When Mg2Sn2SbPAs2 (space group No. 1) (SL with (m, n) = (2, 2)) is calculated with PBEsol, the enthalpy of formation is -0.2 eV per atom. We ran PET-OMat-S (machine-learned potential) on VNiGe (space group No. 187) and found that its enthalpy of formation is -0.3 eV per atom. We ran WC on SrY2Se2S2 (space group No. 10) (SL with (m, n) = (1, 1)) (remark: doubtful: it includes the strain energy of another functional's geometry) and found that its enthalpy of formation is -2.1 eV per atom. We ran PBEsol on KAlO2 (space group P63/mmc) and found that its enthalpy of formation is -2.5 eV per atom. Measurements on KAlO2 (Pbca) find a formation enthalpy of -1141 kJ/mol (298 K). When ScHf2As (space group No. 63) is calculated with r2SCAN, the enthalpy of formation is -0.7 eV per atom. When SnPbBiSbO4Cl2 (space group No. 38) (SL with (m, n) = (1, 1)) is calculated with LAK, the enthalpy of formation is -1.6 eV per atom. We ran r2SCAN on AlB2-type VB2 (space group No. 191) and found that its enthalpy of formation is -0.8 eV per atom. When it is measured, the formation enthalpy is -203.76 kJ/mol (298 K). When PdCuIn2Bi (space group No. 156) is calculated with AM05 (remark: doubtful: it includes the strain energy of another functional's geometry), the enthalpy of formation is -0.1 eV per atom. When Sc4CoZnGa2 (space group No. 166) is calculated with BEEF-vdW (remark: doubtful: it includes the strain energy of another functional's geometry), the enthalpy of formation is -0.5 eV per atom. When YLu (space group No. 164) (SL with (m, n) = (4, 4)) is calculated with SevenNet-0 (machine-learned potential), the enthalpy of formation is 0.0 eV per atom. We ran r2SCAN on PdNiSi (space group P4/nmm) and found that its enthalpy of formation is -0.7 eV per atom. When Cs2AuCuSe2 (space group C2/m) is calculated with r2SCAN, the enthalpy of formation is -0.9 eV per atom. When MgCo2Zn3SnSi (space group No. 156) (SL with (m, n) = (2, 2)) is calculated with TM (remark: doubtful: it includes the strain energy of another functional's geometry), the enthalpy of formation is -0.1 eV per atom. We ran r2SCAN on Cu6InSn (space group No. 164) (SL with (m, n) = (2, 2)) and found that its enthalpy of formation is 0.0 eV per atom. We ran HSE06 on Ir4In3Pb3 (space group P2/c) (2 + 2 superlattice) and found that its enthalpy of formation is 0.0 eV per atom. We ran optPBE-vdW on La2Lu2Si2O (space group No. 139) (remark: doubtful: it includes the strain energy of another functional's geometry) and found that its enthalpy of formation is -1.4 eV per atom.